compound & theory & remark & result \\
\hline
P63/mmc Ru(0001) on Fm-3m Au(111), fit 4 & r²SCAN+rVV10 & - & separation work 3.37 J/m^2; shortest interfacial contact distance 2.64 angstrom; contact potential difference V$_{CPD}$ -0.287 eV \\
Al (100) (Fm$\bar{3}$m) grown on AlAs (100) (F$\bar{4}$3m), lattice match 2 & r²SCAN+rVV10 & this method failed a lab check: work of separation & separation work 1.29 J/m^2 \\